According to optB88-vdW//rev-vdW-DF2, CHCHCHC on the (0001) surface of ruthenium precovered with 3.9 nitrogen atoms per nm² (surface cell area 1.02 nm²) (remark: the same calculation in rev-vdW-DF2 missed its lab check on clean surfaces; the layer rearranges into a higher form than its reference, and a lower one may exist; the search may have missed a lower arrangement of the layer) has a formation energy referenced to gas-phase CH4 and H2 of 4.10 eV and a ΔΔE_ads vs. clean surface (positive = weaker binding) of 0.89 eV.
According to HSE06 (relaxed in HSE06), fluorine incorporated in place of oxygen in a low-density amorphous InGaZnO4 network (mass density 5.24 g/cm³) (O site, d(O–Ga) = 1.84, 1.84 Å and d(O–Zn) = 2.04 Å in the pristine structure, E_F = E_CBM, chemical potentials from ½F2 and ½O2) (remark: a learned potential made the glass; not checked against measurements; one site in one model) has a formation energy in charge state +1 of -0.34 eV.